First-principles data

Crystal & System & Functional & Remark & Result \\
\hline
atomic nitrogen adsorbed on the scandium-terminated (010) surface of ScSi & with c < a < b, 1.7 nitrogen atoms per square nanometre, most stable binding site & rev-vdW-DF2 & run without spin, though it may be magnetic & maximum displacement of the host atoms 0.16 Å; E_strain(host) 0.27 eV \\
atomic P on the Ru(10-10) surface & 1.4 P atoms/nm², most stable site & rev-vdW-DF2 & - & maximum displacement of the host atoms 0.05 Å; E_strain(host) 0.07 eV \\
the transition state for diffusion of Cl into the Si-terminated C49-TiSi2(021) surface & axes a < c < b, 1.2 Cl atoms/nm², between its most stable site up to 2.37 Å deep and that 2.37 to 4.73 Å deep & rev-vdW-DF2 & the real surface would probably be partly covered by its own adatoms; the saddle leads to a state with a displaced host atom & maximum displacement of the host atoms 1.20 Å; E_strain(host) 4.75 eV \\
transition state of hydrogen in-diffusion at the (100) surface of copper & adsorbed H at 15.4 nm⁻² (9/cell), least-bound atom only, rest left on the surface, connecting its best site in the top 2.15 Å with its best site 2.15–4.3 Å into the slab & rev-vdW-DF2 & the saddle leads to a state with another adatom moved & maximum host-atom displacement induced by all H atoms in the cell 0.26 Å; substrate deformation energy per supercell caused by all its H atoms 0.63 eV \\